At the PBEsol level, C1 Ge3 Sn4 (No. 8) shows a heat of formation of 0.3 eV atom⁻¹.
At the PBEsol level, Ge2 Sc1 (No. 63) shows a heat of formation of -0.7 eV atom⁻¹.
According to PBEsol, Co1 Ga3 Hf1 Ni3 (No. 24) has a heat of formation of -0.5 eV atom⁻¹.
According to HSE06+D3(BJ), O3 Sn2 Zn1 (No. 31) (remark: doubtful: it includes the strain energy of another functional's geometry) has a heat of formation of -1.2 eV atom⁻¹.
At the TM level, Sc2BiSbO8 (Cmmm) (remark: doubtful: it includes the strain energy of another functional's geometry) shows a heat of formation of -2.3 eV atom⁻¹.
According to r2SCAN, Cu1 S2 Se3 Y6 (No. 12) has a heat of formation of -1.9 eV atom⁻¹.
At the PBEsol level, ZrAuCu2Ni2 (Imm2) shows a heat of formation of -0.4 eV atom⁻¹.
According to r2SCAN, Nb3 P1 S6 (No. 11) has a heat of formation of -0.9 eV atom⁻¹.
According to r2SCAN+SOC, YRhAu2 (I4/mmm) has a heat of formation of -0.7 eV atom⁻¹.
According to PBEsol, Br2 Cs4 O1 (No. 139) has a heat of formation of -1.5 eV atom⁻¹.
At the r2SCAN level, ullmannite-type IrBiTe shows a heat of formation of -0.3 eV atom⁻¹.
At the PBEsol level, YTaSe4 (C2/c) shows a heat of formation of -1.1 eV atom⁻¹.
According to vdW-DF2, Cu2 La4 O1 (No. 139) (remark: doubtful: it includes the strain energy of another functional's geometry) has a heat of formation of -1.0 eV atom⁻¹.
At the PBEsol level, Hf5ZrSn2Ge (Amm2) shows a heat of formation of -0.5 eV atom⁻¹.
At the PET-OMAD-S (machine-learned potential) level, Ir4 Ru1 (No. 166) shows a heat of formation of 0.0 eV atom⁻¹.
According to MACE-MPA-0 (machine-learned potential), KNa2Sb (Fm-3m) has a heat of formation of -0.4 eV atom⁻¹.
At the rev-vdW-DF2 level, Al6 Cu1 Rh5 (No. 71) (remark: doubtful: it includes the strain energy of another functional's geometry) shows a heat of formation of -0.8 eV atom⁻¹.
At the r2SCAN+SOC level, Ir2 Si2 Sr1 (No. 139) shows a heat of formation of -0.9 eV atom⁻¹.
According to PET-MAD-S 1.6 (machine-learned potential), Ag1 I4 Li2 Na1 (No. 39) has a heat of formation of -1.2 eV atom⁻¹.
According to PBEsol, Ge3 Pd2 (No. 62) has a heat of formation of -0.4 eV atom⁻¹.
At the LDA level, Ga3 Hf1 Zn3 (No. 166) (remark: doubtful: it includes the strain energy of another functional's geometry) shows a heat of formation of -0.2 eV atom⁻¹.
At the PBEsol level, As2 Cd2 O7 (No. 2) shows a heat of formation of -1.3 eV atom⁻¹.
At the r2SCAN+D3(BJ) level, Hf1 Ir2 Sc1 (No. 139) (remark: doubtful: it includes the strain energy of another functional's geometry) shows a heat of formation of -1.1 eV atom⁻¹.
According to r2SCAN, C1 Ge1 Si8 (No. 160) (remark: doubtful: it includes the strain energy of another functional's geometry) has a heat of formation of 0.2 eV atom⁻¹.
According to r2SCAN, C4 V3 W1 (No. 42) has a heat of formation of -0.2 eV atom⁻¹.
At the PET-OMat-S (machine-learned potential) level, Sc9Bi3CN2 (P-3m1) shows a heat of formation of -0.9 eV atom⁻¹.
At the LDA level, H3 Li1 S2 (No. 12) (remark: doubtful: it includes the strain energy of another functional's geometry) shows a heat of formation of -0.6 eV atom⁻¹.
According to r2SCAN, Ta5 Tl3 (No. 65) (remark: doubtful: it includes the strain energy of another functional's geometry) has a heat of formation of 0.4 eV atom⁻¹.
At the PBEsol+D3(BJ) level, ordered K2SiAs1.5P0.5 (No. 8) shows a heat of formation of -0.5 eV atom⁻¹.
According to PET-OMat-S (machine-learned potential), Ba1 Ga1 Pd1 (No. 194) has a heat of formation of -0.6 eV atom⁻¹.
According to r2SCAN, Nb1 Ru3 (No. 194) has a heat of formation of -0.1 eV atom⁻¹.
According to r2SCAN, Ag4 Ti1 (No. 87) has a heat of formation of 0.1 eV atom⁻¹.